Calculated properties

hybrid DFT (HSE06) gives Na₃Hg₆Sn₄F₂₃ (P1, triclinic) a theoretical band gap of 3.23 eV. DFT (r2SCAN) gives KNa₂CuO₂ (I4mm, tetragonal) an electronic contribution to the dielectric constant from r2SCAN of 3.16. DFT (r2SCAN) gives ScTiN₂ (R3̄m, rhombohedral) a formation energy from the elements of -2.06 eV/atom. DFT (r2SCAN) gives CaBO₂(OH) (P2₁, monoclinic) a ρ of 2.58 g/cm3, a formation energy with respect to competing phases of 8 meV atom⁻¹ and an E_coh of 5.76 eV/atom.